Calculated properties

Formula, Symmetry, System, Functional, Remark, Result
"aqueous Si(NH2)3-N(CH3)SiH3 + OH⁻ reaction (Si–N cleavage, SiCN cluster model)", -, "with 3 extra explicit water molecules and 1 M etchant, via an associative route", ωB97M-V/SMD//B3LYP-D4, this method missed its lab check, electronic energy of the third intermediate relative to the separated reactants (adduct) -20.8 kJ/mol; electronic energy of the fourth transition state relative to the separated reactants (Si-N breaks and 2 H transfers) -4.4 kJ/mol; electronic energy of the product complex relative to the separated reactants -90.2 kJ/mol
decomposition of adsorbed MoO2Cl2 to adsorbed MoO2Cl and adsorbed Cl on silicon-terminated tetragonal MoSi2(112) with 16.9 extra silicon atoms preadsorbed per square nanometer, -, periodic surface cell of 1.24 square nanometres, harmonic transition-state theory on optB88-vdW//rev-vdW-DF2, "the same calculation in rev-vdW-DF2 missed its lab check on clean surfaces' barriers; the surface itself rearranges; the layer rearranges into a lower form than its reference; the layer has a lower arrangement that the search missed; counts from the reactant's rearranged layer; may be too fast, as any rise to the separated fragments isn't counted", log10 of the forward rate constant in s⁻¹ (200 °C) 9.0; log10 of the forward rate constant in s⁻¹ (300 °C) 9.6; log10 of the forward rate constant in s⁻¹ (400 °C) 10.1
AlN, -, "substitutional P on the N site, charge 0, atom: P with 4 Al at 2.18 to 2.22 Å, part of the defect", HSE06 ΔSCF on r²SCAN geometries, "such values missed their lab check, which had only other elements", core-level P 2p binding-energy shift (relative to P on Al's site at charge +2) -7.66 eV
clean TiN(100) slab versus an a-Si3N4 slab with mixed termination (4.3 NH2 + 4.3 NH per nm²), -, "initial uptake of tricarbonyl(trimethylenemethane)ruthenium after the inhibitor bis(dimethylamino)dimethylsilane (100 Pa; a layer with a one-molecule gap in each cell wherever it stays), partial pressure of the precursor: 10 Pa", transition-state theory on rev-vdW-DF2//r²SCAN+rVV10 (no better than guessing on published processes), "this method missed its lab check on sticking probabilities; first steps on ideal surfaces, not a film's selectivity; one patch of a glass that a learned potential made; the limits are for a further step that takes 1 s or no time; the slab has a lower form; this approach missed its lab check on selectivity", lower limit of log10 of the uptake rate on TiN(100) over that on Si3N4 (150 °C) 3.8; lower limit of log10 of the uptake rate on TiN(100) over that on Si3N4 (250 °C) 0.6; lower limit of log10 of the uptake rate on TiN(100) over that on Si3N4 (350 °C) -1.6; upper limit of log10 of the uptake rate on TiN(100) over that on Si3N4 (150 °C) 13.7; upper limit of log10 of the uptake rate on TiN(100) over that on Si3N4 (250 °C) 12.0; upper limit of log10 of the uptake rate on TiN(100) over that on Si3N4 (350 °C) 9.7
Al(CH3)3 adsorbed on the Ru(0001) surface precovered with 13.8 × 10^14 Al atoms/cm², -, periodic surface cell of 1.02 square nanometres, optB88-vdW//rev-vdW-DF2, the same calculation in rev-vdW-DF2 missed its lab check on clean surfaces; an adsorbed state may be short-lived, adsorption energy (negative if bound) -0.64 eV
aluminum replacing hafnium paired with a vacancy of oxygen at the 180-degree domain wall on (010) in polar orthorhombic (Pca21) HfO2, -, "Pbca-like wall with tetragonal mode reversed and polar layers in registry, q = +1, defect pair at (0, 0, 0) and (0.25, -0.25, -0.25) in the nonpolar parent cell, 3-fold coordinated O site, one pair per 53 Å² of wall", HSE06 on r²SCAN+rVV10 geometries, "not checked against measurements; uncorrected for its images' field, which can attract the wall", binding energy to the wall (positive if they attract) -0.005 eV; size of its energy difference between the two domains 0.735 eV
elementary step MoO(N(CH3)2)* → Mo(N(CH3)2)* + O* over Mo(110), -, -, harmonic transition-state theory on optB88-vdW//rev-vdW-DF2, "the same calculation in rev-vdW-DF2 missed its lab check on barriers; no saddle, as the path falls straight to the products", "log10 of the forward rate constant in s⁻¹ (200 °C) 8.7; log10 of the forward rate constant in s⁻¹ (300 °C) 9.4; log10 of the forward rate constant in s⁻¹ (400 °C) 9.9; log10 of the backward rate constant in s⁻¹ (300 °C, per site at unit coverages) 9.4"
CaPtGe2, Immm, "r2SCAN structure, axes a < b < c", r²SCAN + Boltzmann transport with a constant mean free path, "this method missed its lab check; the bands' parts of the mean Hall coefficient nearly cancel, so unequal scattering could change even its sign; so anisotropic that a polycrystal's value can lie far from the mean", apparent carrier density from the size of the mean Hall coefficient at 295 K 12.0 ×10²² cm⁻³; Hall mobility at 295 K per nm of mean free path 0.229 cm²/(V s)
CNTi2, I41/amd, -, PBEsol on rescaled r²SCAN geometries, -, formation energy -1.5 eV/atom
PtAl, P213, "free-standing 0.42 nm diameter [111] nanowire, 8 atoms per repeat, as Al4Pt4, 300 K, current along the wire", PBEsol + non-self-consistent spin-orbit coupling on rescaled r²SCAN geometries, "not checked against measurements; partly reconstructed from the ideal cut; gapped, so only thermal carriers conduct and the value is very unsure", ballistic conductance 0.0028 G₀; ballistic conductance per cross-sectional area 0.0016 ×10¹⁵ S/m²; ratio to the bulk's ballistic conductance per area 0.0079; ratio to the bulk's conductivity (at the same constant relaxation time) 0.0027
clean TiN(100), -, "reaction butanal → C4H7O* + H* (by C-H scission, with the H going to the surface's N), A = 1.16 nm², P = 10 Pa", transition-state theory on optB88-vdW//r²SCAN+rVV10, r2SCAN+rVV10 missed its lab check on sticking probabilities; the path was followed in a higher electronic state; with estimated vibrations, log10 of the rate constant of the reaction from the adsorbed state in s⁻¹ (250 °C) 3.2
surface formed by adsorbing HBr on bare rutile TiO2(110) at an areal density of 0.9 nm⁻², -, in-plane supercell area: 1.15 nm2, r²SCAN+rVV10, sensitive to the slab's thickness, shift of the vacuum level from the unmodified surface (against the potential deep in the slab) 0.14 eV